DFT results

| compound | symmetry | theory | N(EF) [per eV per atom] |
|---|---|---|---|
| BaFeAl₄ | Pmma, no. 51 | r²SCAN | 0.56 |
| Ni₁₅PdGe₄ | P4/mmm, no. 123 | r²SCAN | 0.76 |
| TiTa₃Nb | C2/m, no. 12 | r²SCAN | 1.34 |
| MgRh2Al2 | P4/mbm | r²SCAN | 0.29 |
| MnFe₅Al₄ | Pmm2, no. 25 | r²SCAN | 0.47 |
| Mg₃Ni₂Si₃ | Cmcm, no. 63 | r²SCAN | 0.34 |
| Y₆P₃TeS₂ | C2/m, no. 12 | r²SCAN | 0.33 |
| TiBi₂ | Fddd, no. 70 | r²SCAN | 0.40 |
| Cu₄Au₃Al₂ | P1̄, no. 2 | r²SCAN | 0.29 |
| Hf2PdZn6 | P-3m1 | r²SCAN | 0.53 |
| Ca6Mg2Rh | Fm-3m | r²SCAN | 0.72 |
| Ti3TaFe8 | R3m | r²SCAN | 0.61 |
| Au₅SnSb₂ | P2₁/m, no. 11 | r²SCAN | 0.35 |
| YFe₅ | F4̄3m, no. 216 | r²SCAN | 1.13 |
| Ti₄Mn₂Ga₅ | P2/m, no. 10 | r²SCAN | 0.53 |
| Ag₃ZnGa | C2/m, no. 12 | r²SCAN | 0.28 |